An Al atom (in C4H10Al; bonded to 2 C, and to 2 Si of the surface) of reacted AlEt3 (split into C4H10Al (on Si) and C2H5 (on Si)) on clean Si(100)-p(2×2) surface with asymmetric dimers (coverage 0.85 per nm²) was studied in PBEsol ΔSCF on r2SCAN+rVV10 geometries (remark: not checked against measurements; other products may be lower), where its core-level Al 2p3/2 binding-energy shift (relative to Al bonded to 3 C in gaseous AlEt3) equals -1.73 eV.
the reaction Ti(CH3CH(CH2)CH3)(N(CH3)2)2Cl* → Ti(CH3C(CH2)CH3)(N(CH3)2)2Cl* + H* on Al-terminated γ-TiAl(110) was studied in r2SCAN+rVV10//rev-vdW-DF2 (remark: this method puts whole depositions too far uphill; the slab's lower magnetic state isn't used), where its reaction energy (each species adsorbed separately) equals 0.12 eV.
Within LDA, wurtzite Al$_{0.75}$Sc$_{0.25}$N with 6.25% Zn on the cation sublattice compensated by V_N on 2.08% of N sites (stress-free, one quasi-random Al33Sc12Zn3N47 cell) (remark: the same calculation in r2SCAN+rVV10 missed its lab check) is found to have an optical permittivity perpendicular to c of 5.29 and an optical permittivity along c of 5.61.
Within PBE0-D3(BJ)/SMD//B3LYP-D4, the Si–N bond-breaking reaction between OH⁻ and a cluster mimicking silicon nitride (Si(NH$_2$)F$_2$-NH$_2$) under aqueous conditions (3 further explicit waters, etchant at 1 mol/L, associative path) (remark: this method missed its lab check; ωB97M-V's Si-N barriers are far below those from measured etch rates) is found to have a Gibbs energy barrier at 25 °C (largest rise from the reactants or any minimum reached first) of 43.9 kJ/mol and a log10 of the Eyring rate per bond in s⁻¹ (25 °C, 1 mol/L of etchant) of 5.1.